First-principles data

transition-state theory on rev-vdW-DF2//r2SCAN+rVV10 (no better than guessing on published processes) gives the initial uptake of tetrakis(dimethylamido)zirconium with no inhibitor on Cu(111) (clean) vs. a-HfO₂ (6.7 OH nm⁻²) (partial pressure of the precursor: 10 Pa) (remark: this method missed its lab check on sticking probabilities; first steps on ideal surfaces, not a film's selectivity; one patch of a glass that a learned potential made; this approach missed its lab check on selectivity; uptake on Cu(111) may be too high; uptake on HfO2 may be too high) a log10 of the ratio of the uptake rate on Cu(111) to that on HfO₂ at 150 °C of -0.1, a log10 of the ratio of the uptake rate on Cu(111) to that on HfO₂ at 250 °C of -1.1 and a log10 of the ratio of the uptake rate on Cu(111) to that on HfO₂ at 350 °C of -2.2.